{"formula": "AgNi2Zr2(101) surface", "sg": "#127", "case": "8.9 Å slab", "xc": "PET-OMat-S (machine-learned potential)", "surface formation energy [J/m2]": 1.8}
{"formula": "Au2PdMg4(0001) surface", "sg": "#166", "case": "7.3 Å slab", "xc": "LDA", "remark": "doubtful: it includes the strain energy of another functional's geometry", "surface formation energy [J/m2]": 0.9}
{"formula": "Co5Al", "sg": "P-62m", "case": "(10-10) surface, 7.4 Å film", "xc": "SevenNet-0 (machine-learned potential)", "surface formation energy [J/m2]": 2.3}
{"formula": "HgTlCl", "sg": "P4/nmm", "case": "(100) surface, 8.7 Å film", "xc": "HSE06", "remark": "doubtful: it includes the strain energy of another functional's geometry", "surface formation energy [J/m2]": 0.1}
{"formula": "AgAu3(11-20) surface", "sg": "#187", "case": "5.7 Å slab", "xc": "r2SCAN", "surface formation energy [J/m2]": 1.0}
{"formula": "Ti2CAs(11-20) surface", "sg": "#166", "case": "4.8 Å slab", "xc": "LDA", "remark": "doubtful: it includes the strain energy of another functional's geometry", "surface formation energy [J/m2]": 2.4}
{"formula": "AlLuMgO4(11-20) surface", "sg": "#160", "case": "5.0 Å slab", "xc": "SevenNet-l3i5 (machine-learned potential)", "surface formation energy [J/m2]": 1.3}
{"formula": "Al2O3", "sg": "Cmc21", "case": "(100) surface, 14.6 Å film", "lab value": "Al2O3 (phase not stated): mean surface energy = 0.9 J/m²", "xc": "PBEsol", "surface formation energy [J/m2]": 1.7}
{"formula": "AlTa4Si(100) surface", "sg": "#97", "case": "9.3 Å slab", "xc": "r²SCAN+SOC", "surface formation energy [J/m2]": 3.1}
{"formula": "ZnMgSr(11-20) surface", "sg": "#187", "case": "12.0 Å slab", "xc": "MACE-MPA-0 (machine-learned potential)", "surface formation energy [J/m2]": 0.6}
{"formula": "CrZnLa2O6(11-20) surface", "sg": "#148", "case": "8.3 Å slab", "xc": "HSE06", "remark": "doubtful: it includes the strain energy of another functional's geometry", "surface formation energy [J/m2]": 0.9}
{"formula": "SnAg3Mg4(11-20) surface", "sg": "#166", "case": "11.8 Å slab", "xc": "r²SCAN+D3(BJ)-ATM+SOC", "remark": "doubtful: it includes the strain energy of another functional's geometry", "surface formation energy [J/m2]": 0.9}
{"formula": "Ba2SnTe3", "sg": "C2/c", "case": "(001) surface, 4.5 Å film", "xc": "HISS", "remark": "doubtful: it includes the strain energy of another functional's geometry", "surface formation energy [J/m2]": 0.4}
{"formula": "BaO3(010) surface", "sg": "#41", "case": "3.6 Å slab", "xc": "HSE06", "surface formation energy [J/m2]": 0.4}
{"formula": "NiNbHfSi2(010) surface", "sg": "#12", "case": "7.6 Å slab", "xc": "PBEsol", "surface formation energy [J/m2]": 2.6}
{"formula": "Cu8Si", "sg": "I4/mmm", "case": "(101) surface, 13.1 Å film", "xc": "r2SCAN", "surface formation energy [J/m2]": 1.7}
{"formula": "RhTeS2(11-20) surface", "sg": "#166", "case": "5.3 Å slab", "xc": "r2SCAN", "surface formation energy [J/m2]": 0.7}
{"formula": "MgNaCsO2(001) surface", "sg": "#15", "case": "9.7 Å slab", "xc": "LDA", "remark": "doubtful: it includes the strain energy of another functional's geometry", "surface formation energy [J/m2]": 0.8}
{"formula": "Hf6CN5(010) surface", "sg": "#65", "case": "20.4 Å slab", "xc": "r²SCAN+rVV10+SOC", "remark": "doubtful: it includes the strain energy of another functional's geometry", "surface formation energy [J/m2]": 1.8}
{"formula": "PbCs2F6(11-20) surface", "sg": "#164", "case": "9.6 Å slab", "xc": "HSEsol", "remark": "doubtful: it includes the strain energy of another functional's geometry", "surface formation energy [J/m2]": 0.2}
{"formula": "Sc3Ir2Zn", "sg": "P4/mmm", "case": "(101) surface, 6.1 Å film", "xc": "HSE12", "remark": "doubtful: it includes the strain energy of another functional's geometry", "surface formation energy [J/m2]": 2.1}
{"formula": "La6GeTe3S2(010) surface", "sg": "#12", "case": "19.3 Å slab", "xc": "r2SCAN", "surface formation energy [J/m2]": 0.8}
{"formula": "AlCoLa(100) surface", "sg": "#57", "case": "5.6 Å slab", "xc": "vdW-DF3-opt1", "remark": "doubtful: it includes the strain energy of another functional's geometry", "surface formation energy [J/m2]": 0.8}
{"formula": "PdSr2Ba(001) surface", "sg": "#63", "case": "5.2 Å slab", "xc": "WC", "remark": "doubtful: it includes the strain energy of another functional's geometry", "surface formation energy [J/m2]": 0.4}
{"formula": "Cu5Ag2(101) surface", "sg": "#139", "case": "8.2 Å slab", "xc": "HSE12s", "remark": "doubtful: it includes the strain energy of another functional's geometry", "surface formation energy [J/m2]": 1.2}
{"formula": "Ag2Y3La(110) surface", "sg": "#123", "case": "5.1 Å slab", "xc": "MACE-MPA-0 (machine-learned potential)", "surface formation energy [J/m2]": 0.8}
{"formula": "AlAu(001) surface", "sg": "#129", "case": "21.0 Å slab", "xc": "r2SCAN", "surface formation energy [J/m2]": 1.0}
{"formula": "RuTaHf2(110) surface", "sg": "#123", "case": "6.8 Å slab", "xc": "HSE06", "remark": "doubtful: it includes the strain energy of another functional's geometry", "surface formation energy [J/m2]": 2.3}
{"formula": "Al4La3Ge2(010) surface", "sg": "#12", "case": "6.5 Å slab", "xc": "HSE06", "remark": "doubtful: it includes the strain energy of another functional's geometry", "surface formation energy [J/m2]": 1.2}
{"formula": "Pb4O2SBr2(010) surface", "sg": "#12", "case": "8.1 Å slab", "xc": "HISS", "remark": "doubtful: it includes the strain energy of another functional's geometry", "surface formation energy [J/m2]": 0.3}
{"formula": "W4Mo4Cr", "sg": "Fmmm", "case": "(110) surface, 8.0 Å film", "xc": "vdW-DF2", "remark": "doubtful: it includes the strain energy of another functional's geometry", "surface formation energy [J/m2]": 2.7}
{"formula": "W2Sc2C3(001) surface", "sg": "#12", "case": "10.3 Å slab", "xc": "HSE06", "remark": "doubtful: it includes the strain energy of another functional's geometry", "surface formation energy [J/m2]": 2.4}